Calculated properties

Hf3GeO in Cmcm (+1.2% uniaxial strain along [100]) was studied in optB88-vdW, where its calculated E_gap equals 0.00 eV. orthorhombic InAl2Sb3 in Imm2 was studied in PBE0@PBE, where its calculated E_gap equals 2.01 eV. Within DFT (PBEsol), Be3CdMg3S7 in R3m is found to have a formation energy of -1.05 eV per atom. Within DFT (PBEsol), tetragonal UAgP2 in I4/mmm is found to have an aggregate shear-wave velocity V_S of 2.434 km s⁻¹ and an elastic-constant Debye temperature T_D of 312.5 K. Within HSE06 hybrid DFT, cubic PtCo3Al4 in Im-3m (remark: doubtful; without LO-TO splitting) is found to have a highest optical phonon frequency at Γ of 370 cm-1. Within r2SCAN meta-GGA, rhombohedral TiVWCo9 in R3m ((11-20) plane strained biaxially by -3.6%, remaining dimensions unchanged) (remark: doubtful) is found to have a total energy per atom referenced to zero strain of 64.17 meV atom⁻¹. monoclinic Au3Cd2AsO6 in C2/m (constrained to the Ag3Cd2AsO6 lattice) was studied in r2SCAN meta-GGA, where its average DOS within approximately ±0.4 eV of the Fermi level equals 0.153 states/eV per atom. Within r²SCANh, monoclinic XeC2O4F2 in C2/m is found to have a calculated E_gap of 4.49 eV.